PBE0-D3(BJ)//ωB97X-D3(BJ) run on gas-phase adduct of Ru(CO)4 with HF preceding oxidative addition to form RuHF(CO)4, total electron spin 0 (remark: not checked against measurements) finished: enthalpy relative to the separated reactants at 298 K = -23.9 kJ mol⁻¹
PW6B95-D3(BJ)//ωB97X-D3(BJ) run on product-side complex along the gas-phase abstraction path from Al(C2H5)3 + NH2 to Al(C2H4)(C2H5)2 + NH3, doublet state (remark: not checked against measurements) finished: enthalpy relative to the separated reactants at 298 K = -160.1 kJ mol⁻¹
PW6B95-D3(BJ)//ωB97X-D3(BJ) run on encounter complex in the gas-phase protolytic reaction of NbCl2F3 with HCl yielding NbCl3F2 and HF, total electron spin 0 (remark: not checked against measurements) finished: enthalpy relative to the separated reactants at 298 K = -17.1 kJ mol⁻¹
ωB97M-V//ωB97X-D3(BJ) run on product complex of the gas-phase ligand exchange Sc(MeCp)3 + AlCl3 → Sc(MeCp)2Cl + Al(MeCp)Cl2, total electron spin 0 (remark: not checked against measurements) finished: enthalpy relative to the separated reactants at 298 K = -186.8 kJ mol⁻¹
PBE0-D3(BJ)//ωB97X-D3(BJ) run on the product complex of the gas-phase silylation Zr(N(CH3)2)4 + Si2H6 → Zr(N(CH3)2)3(SiH3) + SiH3N(CH3)2, singlet (remark: not checked against measurements) finished: enthalpy relative to the separated reactants at 298 K = -5.7 kJ mol⁻¹
ωB97M-V//ωB97X-D3(BJ) run on the product complex of the gas-phase protolysis RuO(OH)2F2 + H2O → RuO(OH)3F + HF, singlet (remark: not checked against measurements) finished: enthalpy relative to the separated reactants at 298 K = -49.4 kJ mol⁻¹
ωB97M-V//ωB97X-D3(BJ) run on post-reaction adduct of the vapor-phase protonolysis Mo(N(CH3)2)4 + N2H4 → Mo(N(CH3)2)3(NH2NH) + HN(CH3)2, total electron spin 0 (remark: not checked against measurements) finished: enthalpy relative to the separated reactants at 298 K = -45.0 kJ mol⁻¹
PBE0-D3(BJ)//ωB97X-D3(BJ) run on reactant complex for gas-phase abstraction from ReF6 by CH3 to give ReF5 and CH3F, on the triplet surface (remark: not checked against measurements; strong spin-orbit coupling is left out) finished: enthalpy relative to the separated reactants at 298 K = -2.7 kJ mol⁻¹
PBE0-D3(BJ)//ωB97X-D3(BJ) run on encounter complex in the gas-phase protolytic reaction of SiHCl(OH)2 with H2O yielding SiH(OH)3 and HCl, total electron spin 0 (remark: not checked against measurements) finished: enthalpy relative to the separated reactants at 298 K = -29.2 kJ mol⁻¹
ωB97M-V//ωB97X-D3(BJ) run on the reactant complex of the gas-phase protolysis Mo((CH3)3CN)2Cl2 + N2H4 → Mo((CH3)3CN)2(NH2NH)Cl + HCl, singlet (remark: not checked against measurements) finished: enthalpy relative to the separated reactants at 298 K = -78.9 kJ mol⁻¹
ωB97M-V//ωB97X-D3(BJ) run on exit-channel complex of the gas-phase NbHF4 + AlH3 → NbH2F3 + AlH2F ligand exchange, total electron spin 0 (remark: not checked against measurements) finished: enthalpy relative to the separated reactants at 298 K = -168.2 kJ mol⁻¹
r2SCAN-D4//ωB97X-D3(BJ) run on reactant complex of the gas-phase oxidative addition Ru(cod)(CO)2 + SiH2Cl2 → RuH(SiHCl2)(cod)(CO)2, singlet; cod: 1,5-cyclooctadiene (remark: not checked against measurements) finished: enthalpy relative to the separated reactants at 298 K = -25.4 kJ mol⁻¹
PW6B95-D3(BJ)//ωB97X-D3(BJ) run on reactant complex of the gas-phase oxidative addition Ru(acac)2(CO) + HI → RuH(acac)2I(CO), singlet; acac: acetylacetonate (remark: not checked against measurements) finished: enthalpy relative to the separated reactants at 298 K = -44.8 kJ mol⁻¹
ωB97M-V//ωB97X-D3(BJ) run on product complex of the gas-phase abstraction Rh(Me-amd)(CO)2 + O → Rh(CH3NC(CH2)NCH3)(CO)2 + OH, triplet; Me-amd: N,N'-dimethylacetamidinate (remark: not checked against measurements) finished: enthalpy relative to the separated reactants at 298 K = -125.6 kJ mol⁻¹
PW6B95-D3(BJ)//ωB97X-D3(BJ) run on product complex of the gas-phase ligand exchange Cu(P(CH3)3)(acac) + SiH2Cl2 → Cu(P(CH3)3)Cl + SiH2ClOC(CH3)(CHC(CH3)(O)), singlet; acac: acetylacetonate (remark: not checked against measurements) finished: enthalpy relative to the separated reactants at 298 K = -97.4 kJ mol⁻¹
PBE0-D3(BJ)//ωB97X-D3(BJ) run on reactant-side complex in the gas-phase protolytic ligand exchange In(CH3)3 + (CH3)2NNH2 → In(CH3N(CH3)NH)(CH3)2 + CH4, total electron spin 0 (remark: not checked against measurements) finished: enthalpy relative to the separated reactants at 298 K = -71.2 kJ mol⁻¹
ωB97M-V//ωB97X-D3(BJ) run on intermediate along the protonolysis pathway Pt(CH2CHCH2)2(g) + HI(g) → Pt(CH2CHCH2)I(g) + CH3CHCH2(g), singlet, Pt–C not yet broken, Pt–I already formed, no other reacting bond present (remark: not checked against measurements) finished: enthalpy relative to the separated reactants at 298 K = -24.2 kJ mol⁻¹
r2SCAN-D4//ωB97X-D3(BJ) run on intermediate along the protonolysis pathway PtF5I(g) + HI(g) → PtF4I2(g) + HF(g), triplet, whose only reacting bonds are the old Pt-F and the new H-F (remark: not checked against measurements; strong spin-orbit coupling is left out) finished: enthalpy relative to the separated reactants at 298 K = -134.4 kJ mol⁻¹
ωB97M-V//ωB97X-D3(BJ) run on reactant complex of the gas-phase protolysis Cu(hfac)(cod) + CH3OH → Cu(CH3O)(cod) + Hhfac, singlet; Hhfac: hexafluoroacetylacetone (enol), cod: 1,5-cyclooctadiene, hfac: hexafluoroacetylacetonate (remark: not checked against measurements) finished: enthalpy relative to the separated reactants at 298 K = -32.6 kJ mol⁻¹
PBE0-D3(BJ)//ωB97X-D3(BJ) run on post-reaction adduct of the vapor-phase protonolysis Ta(N(CH3)2)5 + CH3OH → Ta(N(CH3)2)4(CH3O) + HN(CH3)2, total electron spin 0 (remark: not checked against measurements) finished: enthalpy relative to the separated reactants at 298 K = -106.0 kJ mol⁻¹
PBE0-D3(BJ)//ωB97X-D3(BJ) run on encounter complex in the gas-phase protolytic reaction of TaBr5 with PH3 yielding Ta(PH2)Br4 and HBr, total electron spin 0 (remark: not checked against measurements) finished: enthalpy relative to the separated reactants at 298 K = -74.7 kJ mol⁻¹
r2SCAN-D4//ωB97X-D3(BJ) run on pre-reactive complex of the gas-phase protonolysis reaction Mo(N(CH3)2)4 + N2H4 -> Mo(N(CH3)2)3(NH2NH) + HN(CH3)2, total electron spin 0 (remark: not checked against measurements) finished: enthalpy relative to the separated reactants at 298 K = -18.5 kJ mol⁻¹
r2SCAN-D4//ωB97X-D3(BJ) run on product-complex minimum on the gas-phase potential energy surface for the protolysis AlH2F + H2 → AlH3 + HF, total electron spin 0 (remark: not checked against measurements) finished: enthalpy relative to the separated reactants at 298 K = 143.2 kJ mol⁻¹
ωB97M-V//ωB97X-D3(BJ) run on the product complex of the gas-phase ligand exchange VCl4 + AlH(CH3)2 → VHCl3 + Al(CH3)2Cl, doublet (remark: not checked against measurements) finished: enthalpy relative to the separated reactants at 298 K = -136.6 kJ mol⁻¹
PW6B95-D3(BJ)//ωB97X-D3(BJ) run on gas-phase RhF6···In(CH3)3 adduct formed prior to ligand exchange to Rh(CH3)F5 and In(CH3)2F, total spin 3/2 (remark: not checked against measurements) finished: enthalpy relative to the separated reactants at 298 K = -388.7 kJ mol⁻¹
ωB97M-V//ωB97X-D3(BJ) run on encounter complex in the gas-phase protolytic reaction of Ti(NH2)3Br with NH3 yielding Ti(NH2)4 and HBr, total electron spin 0 (remark: not checked against measurements) finished: enthalpy relative to the separated reactants at 298 K = -41.0 kJ mol⁻¹
PBE0-D3(BJ)//ωB97X-D3(BJ) run on product complex of the gas-phase ligand exchange Pt(acac)2 + SiH2Cl2 → PtH(acac) + SiHCl2OC(CH3)(CHC(CH3)(O)), singlet; acac: acetylacetonate (remark: not checked against measurements) finished: enthalpy relative to the separated reactants at 298 K = -76.7 kJ mol⁻¹
PBE0-D3(BJ)//ωB97X-D3(BJ) run on reactant complex of the gas-phase abstraction Ta((CH3)3CN)(N(CH3)2)3 + OH → Ta((CH3)3CN)(CH3NCH2)(N(CH3)2)2 + H2O, doublet state (remark: not checked against measurements) finished: enthalpy relative to the separated reactants at 298 K = -207.9 kJ mol⁻¹
PBE0-D3(BJ)//ωB97X-D3(BJ) run on the product complex of the gas-phase ligand exchange InF3 + In(CH3)3 → In(CH3)F2 + In(CH3)2F, singlet (remark: not checked against measurements) finished: enthalpy relative to the separated reactants at 298 K = -278.0 kJ mol⁻¹
PW6B95-D3(BJ)//ωB97X-D3(BJ) run on reactant complex of the gas-phase reaction HfCpCl3 + Si(OH)3(Si(OH)3) → Hf(Si(OH)3)Cl3 + Si(OH)3(cyclo[CHCHCHCHCH]), singlet; second reactant: a molecular model of an oxygen vacancy, which is an Si-Si bond; surface modeled: silica (remark: not checked against measurements) finished: enthalpy relative to the separated reactants at 298 K = -109.7 kJ mol⁻¹
r2SCAN-D4//ωB97X-D3(BJ) run on encounter complex in the gas-phase protolytic reaction of Al(CH3O)(CH3)2 with CH3OH yielding Al(CH3O)2(CH3) and CH4, total electron spin 0 (remark: not checked against measurements) finished: enthalpy relative to the separated reactants at 298 K = -84.8 kJ mol⁻¹
r2SCAN-D4//ωB97X-D3(BJ) run on gas-phase SiH3I···AlH3 adduct formed prior to ligand exchange to SiH4 and AlH2I, total electron spin 0 (remark: not checked against measurements) finished: enthalpy relative to the separated reactants at 298 K = -35.3 kJ mol⁻¹